DFT results

SiH(CH3)3 adsorbed on Ir(111) precovered with 7.8 Si per nm² (1.03 nm² cell) was studied in RPBE//rev-vdW-DF2 (remark: the same calculation in rev-vdW-DF2 missed its lab check on clean surfaces; it may split as it lands), where its ΔE_ads relative to the clean surface (positive = weaker adsorption) equals -0.12 eV. Au substituting for Al in aluminum nitride (AlN) (M_tot = 2 μ_B at q = 0, M_tot = 1 μ_B at q = -1) was studied in DFT-r2SCAN (remark: such barriers missed their lab check, and real ones can be far lower), where its Marcus hole-capture barrier, q = -1 equals 0.56 eV.